Simulation summary

Hf1 Pt1 S8 Sn2 (space group C2/m) by LDA → average electron effective mass 0.50 m0
chalcopyrite-type ZnGeP2 by r2SCAN → average electron effective mass 0.36 m0